formula & space group & case & method & remark & result & experimental value \\
\hline
HfZrO4 & Pc & (010) surface, 10.5 Å film & PBE0@PBE & - & E$_{vac}$ − E$_{CBM}$ 2.26 eV & - \\
(110) B2 MgRh surface & - & 8.7 Å thick film & PBE & - & work function 4.27 eV & - \\
niobium vanadium nitride Nb$_2$VN$_3$ & #31 & Va$_\text{Nb}^{0}$ (site 1 of 2), 24-atom supercell, elemental reference states & PBEsol & doubtful: it includes the strain energy of another functional's geometry & ΔE$_f$ 5.13 eV & - \\
ottemannite Sn2S3 & Pnma & - & PBEsol & - & calculated energy gap 0.40 eV & band gap = 1.1 eV (single crystal, 300 K, indirect, XPS and IPES) \\
tungsten phosphide WP$_2$ & #12 & (100) slab, 7.4 Å thick film & PBEsol & - & surface energy per unit area 1.81 J m⁻² & - \\
MnFeC$_2$O$_6$ & #148 & - & PBEsol+U & not the ground state & calculated max. energy gap near E$_F$ 1.555 eV; calculated energy gap between occupied and unoccupied states 0.000 eV & - \\
indium aluminum nitride In$_2$AlN$_3$ & #156 & C$_\text{N}$ (site 6 of 6), on 1 of 18 sublattice sites & PBE+D3 & doubtful: it includes the strain energy of another functional's geometry & substitution energy E$_{sub}$ 3.38 eV & - \\
AuAg & R-3m & (11-20) surface, 8.8 Å film & PBE & - & average nearest-neighbor distance 2.853 Å; slab thickness between the outermost nuclei 7.248 Å; smallest interatomic separation 2.815 Å & - \\